First-principles data

Q: What does PBEsol+DMFT give for a neutral Mn-on-Ge antisite (site 3 of 4) in hexagonal ScMn6GaGe5 (P-6m2, hexagonal) (39-atom simulation cell)?
A: The largest lasting moment of a d shell in the paramagnet is 3.493 μB and the largest instantaneous moment of a d shell is 3.680 μB.

Task: estimate the r²SCAN+rVV10 result for a neutral Mo monovacancy (next to 12 Fe, 3 Mo and 1 Sc) in trigonal ScMo3Fe8 (P3m1, trigonal) (36-atom supercell, elemental reference states) (remark: doubtful).
Answer: formation energy 3.44 eV

Task: estimate the HSE06+D3(BJ) result for a substitutional Sb impurity at the Te site in rhombohedral WMoS3Te (R3m, rhombohedral) (1 in every 4 substituted).
Answer: calculated widest gap near the Fermi level 0.418 eV and calculated gap between filled and empty levels 0.000 eV

Task: estimate the r²SCAN result for monoclinic K2CeAg2S4 (C2/m, monoclinic).
Answer: formation energy -1.31 eV/atom